1. monoclinic LaPtAu2 (space group C2/c), at 4.5 GPa: DFT-r2SCAN cell length a 5.274 Å, lattice parameter b 13.58 Å, unit cell dimension c 5.279 Å, density ρ 14.47 g/cc, average nearest-neighbour interatomic distance 2.790 Å, distance from platinum to the closest atom in its first coordination shell 2.720 Å
2. Pd3Co2In2 (space group C2/m), -1.5% biaxial strain in the (100) plane: DFT-PBEsol cell length a 8.631 Å, lattice parameter b 4.015 Å, unit cell dimension c 6.018 Å, density ρ 10.73 g/cc, average nearest-neighbour interatomic distance 2.528 Å, distance from palladium to the closest atom in its first coordination shell 2.607 Å
3. trigonal Re3S5Se (space group P3m1): r2SCAN+D3(BJ) cell length a 3.297 Å, unit cell dimension c 17.74 Å, density ρ 7.931 g/cc, average nearest-neighbour interatomic distance 2.398 Å
4. tetragonal MoCo2Ti (space group I4/mmm), at 2.5 GPa: DFT-r2SCAN cell length a 3.784 Å, unit cell dimension c 7.026 Å, density ρ 8.639 g/cc, average nearest-neighbour interatomic distance 2.582 Å, distance from cobalt to the closest atom in its first coordination shell 2.582 Å, maximum first-shell bond length around cobalt 2.676 Å
5. tetragonal ordered Ge0.9Sn0.1 (space group I-4), (001) plane strained biaxially by +0.8%: DFT-r2SCAN cell length a 9.184 Å, unit cell dimension c 5.734 Å, density ρ 5.304 g/cc, average nearest-neighbour interatomic distance 2.486 Å, distance from germanium to the closest atom in its first coordination shell 2.468 Å, maximum first-shell bond length around germanium 2.632 Å
6. tetragonal MgTaPtAu (space group P4mm): DFT-r2SCAN cell length a 2.920 Å, unit cell dimension c 7.771 Å, density ρ 14.97 g/cc, average nearest-neighbour interatomic distance 2.802 Å
7. orthorhombic ordered Ba0.25Ca0.75S (space group Cmmm): DFT-HSE06 cell length a 8.353 Å, lattice parameter b 11.79 Å, unit cell dimension c 4.160 Å, density ρ 3.127 g/cc, average nearest-neighbour interatomic distance 2.895 Å
8. TaMoCo4Al2 (space group P4/mmm), -0.75% biaxial strain in the (001) plane: DFT-PBEsol cell length a 4.099 Å, unit cell dimension c 5.936 Å, density ρ 9.435 g/cc, average nearest-neighbour interatomic distance 2.525 Å, distance from molybdenum to the closest atom in its first coordination shell 2.519 Å, maximum first-shell bond length around molybdenum 2.519 Å